DFT results

| formula | space group | theory | remark | B0 [GPa] |
|---|---|---|---|---|
| TiV3 | Cmcm | MEAM (force field) | doubtful: it relaxed to a cell whose proportions differ from the given one's by over 8% | 146 |
| Cr2CoNi5 | I4/mmm | DFT-r2SCAN | doubtful | 190 |
| orthorhombic Zr4AlN2 (zirconium aluminum nitride) | Cmcm | DFT-PBEsol | - | 171 |
| trigonal PdNiCuIn2 intermetallic | P3m1 | MACE-MPA-0 (machine-learned potential) | - | 96 |
| orthorhombic Ni2Al intermetallic | Pnma | EAM (force field) | - | 80 |
| Hf3Co2Ge3 | Cmcm | SevenNet-0 (machine-learned potential) | - | 165 |
| tetragonal YNi4Sn6 intermetallic | I-42m | DFT-PBEsol | - | 99 |
| tetragonal MgPt4Ni4 intermetallic | I4/mmm | MACE-MPA-0 (machine-learned potential) | - | 186 |